DFT results

At the r²SCAN level, Mo3Al6Si4 (#194) shows a formation enthalpy of -0.18 eV per atom.

At the r²SCAN+rVV10 level, CaCdS2 (R-3m) shows a computed direct gap E_g^dir of 3.21 eV.